formula  space group  system  theory  remark  result
monoclinic IRhSe  No. 11  sheet, number of layers: 2  HSE06+D3  -  theoretical direct gap Eg,dir 1.951 eV
CdHgZn2Te4  Cm  -  HSE06 hybrid DFT  -  theoretical direct gap Eg,dir 1.230 eV
monoclinic Ge5S2SeTe2(0 1 0) slab  No. 8  4.0 Å thin film  WC  -  theoretical direct gap Eg,dir 1.060 eV
gamma-H4IN  -  sheet, 1 monolayer  HISS  -  theoretical direct gap Eg,dir 5.925 eV; harmonic average of the effective mass of holes over crystal directions 5.698 m_0
orthorhombic Br3K2Tl(0 1 0) slab  No. 71  9.8 Å thin film  TASK  -  theoretical direct gap Eg,dir 5.489 eV
orthorhombic CsMnO4(0 0 1) slab  No. 62  4.0 Å thin film  r2SCAN meta-GGA  -  theoretical direct gap Eg,dir 2.474 eV
monoclinic Cd3SeTe2  No. 9  -  HSE06 hybrid DFT  -  theoretical direct gap Eg,dir 1.404 eV
monoclinic AlN6Sc4Y(1 0 0) slab  No. 12  14.2 Å thin film  HSE06 hybrid DFT  doubtful: the cell's symmetry or starting geometry may have kept it from a lower structure  theoretical direct gap Eg,dir 1.024 eV